With r2SCAN+rVV10, we obtain for the etch step *TiBr2 + *Br → TiBr3(g) (the Ti is an adatom, and takes Br from the terrace) on Ti(0001) with 0.8×10¹⁴ Br/cm² on its terrace (simulation cell with a 1.19 nm² cross-section parallel to the surface) (remark: other bonds change too; r2SCAN+rVV10's magnetism here may be an artefact) a Ti-Br separation at the saddle point (bond formed in the reaction) of 3.39 angstrom, a Ti–Br separation at the saddle point (shortest of 3 bonds broken in the reaction) of 2.65 angstrom, a length of the longest of 3 scissile Ti-Br bonds in the transition-state geometry of 3.80 angstrom and a lower bound on the magnitude of the transition-state imaginary frequency of 39 cm-1.